First-principles data

At the PBEsol on rescaled r2SCAN geometries level, O bound to the C vacancy in tungsten carbide in P6̄m2, hexagonal (remark: not checked against measurements) shows a base-10 logarithm of the number of vacancies per host atom needed to bind half of the oxygen atoms at 100 °C of -90.7, a base-10 logarithm of the number of vacancies per host atom needed to bind half of the oxygen atoms at 400 °C of -50.6 and a base-10 logarithm of the number of vacancies per host atom needed to bind half of the oxygen atoms at 800 °C of -32.0.
According to PBE0-D3(BJ)/SMD//B3LYP-D4 with 12 explicit outer waters, the aqueous half-reaction [MoO3F2(H2O)]²⁻ + H⁺ + e⁻ ⇌ [MoOF2(OH)3]²⁻ (remark: the method's mean absolute error on like measurements is 0.19 V) has an E° vs SHE of 0.01 V.